crystal, system, method, remark, result
"wurtzite AlN alloyed with Mg and Ta at 16.7% and 8.33% of the cation sites, respectively", "(0001) film, in-plane biaxial strain -3%, a single quasi-random Al₃₆Mg₈Ta₄N₄₈ configuration", HSE06 on r2SCAN+rVV10 geometries, this method missed its lab check, computed band gap (counting any defect levels) 2.8 eV
wurtzite GaN with Sc on 41.7% of the cation sites, "(0001) film at -3% biaxial strain, one quasi-random Ga28Sc20N48 cell", HSE06 on r2SCAN+rVV10 geometries, this method missed its lab check, computed band gap (counting any defect levels) 4.0 eV
"Ge-doped t-ZrO₂ (P42/nmc, 6.25% Ge on cation sites)", "epitaxially strained to the (111) plane of the polar phase at 0% biaxial strain, in its own lowest-energy orientation, single Zr₃₀Ge₂O₆₄ SQS", HSE06 on r2SCAN+rVV10 geometries, not checked against measurements, computed band gap (counting any defect levels) 5.8 eV
"wz-Al₀.₆₇Sc₀.₃₃N with Si and compensating vacancies on 12.5% and 4.17% of the cation lattice sites, respectively", "σ = 0, Al₂₄Sc₁₆Si₆N₄₈ SQS (one configuration), lowest path found for P reversal of 48 f.u., no constraint on the path", HSE06 on r2SCAN+rVV10 geometries, -, computed band gap (at the transition state) 3.6 eV
"scandium-doped Hf₀.₅Zr₀.₅O₂ in the polar Pca2_1 phase, Sc on 6.25% of cation sites with compensating V_O on 1.56% of O sites", "epitaxially strained to the (111) plane of the polar phase at +3% biaxial strain, in its own lowest-energy orientation, single Hf₁₅Zr₁₅Sc₂O₆₃ SQS", HSE06 on r2SCAN+rVV10 geometries, not checked against measurements, computed band gap (counting any defect levels) 5.1 eV
tetragonal (P42/nmc) HfO2, "clamped to the polar phase's (111) plane at +1% biaxial strain, in its own lowest orientation", HSE06 on r2SCAN+rVV10 geometries, not checked against measurements, computed band gap 6.4 eV
"ZrO₂:(Y,Ta) in the polar Pca2₁ phase, on 6.25% and 6.25% of cation sites respectively", "mechanically free, single SQS configuration Zr₂₈Y₂Ta₂O₆₄, uniform polarization flip, spacer layers turn polar and polar layers turn into spacers", HSE06 on r2SCAN+rVV10 geometries, the band's highest image may be no saddle; another path to the same state is lower, computed band gap (at the transition state) 5.8 eV
wurtzite Al₀.₇₅Sc₀.₂₅N with 8.33% Ga on the cation sublattice, "(0001) thin film, in-plane biaxial strain -3%, one Al₃₂Sc₁₂Ga₄N₄₈ quasirandom supercell, homogeneous ferroelectric switching along the path through the planar h-BN-like configuration", HSE06 on r2SCAN+rVV10 geometries, -, computed band gap (at the transition state) 3.2 eV
NaCl-type AlN with 33.3% Ca and 16.7% Ta substitution on the cation sublattice, "0 GPa, Al₂₄Ca₁₆Ta₈N₄₈ quasirandom supercell, single configuration", r2SCAN+rVV10, the same calculation in HSE06 missed its lab check, computed band gap (counting any defect levels) 1.8 eV
perovskite-phase SrTiO₃ with Hf occupying 1 of the Ti sites in 4 formula units, "coherently strained (001) film, biaxial ε_∥ = 0%, P1 symmetry", DFT (PBEsol), not checked against measurements; for one orientation of the dopants, computed band gap 2.4 eV
α-PbO₂-type TiO₂ supercell (8 formula units) containing 2 Ce on the Ti sublattice, "one quasi-random cell, stress-free, space group Pc", HSE06 on r2SCAN+rVV10 geometries, not checked against measurements; the α-PbO2-type cell is partly reconstructed; the α-PbO2-type cell's phonons weren't tested, computed band gap 3.7 eV
In-doped zinc-blende GaN (8.33% of cations replaced), "0 GPa, Ga₄₄In₄N₄₈ quasirandom supercell, single configuration", HSE06 on r2SCAN+rVV10 geometries, this method missed its lab check, computed band gap (counting any defect levels) 2.7 eV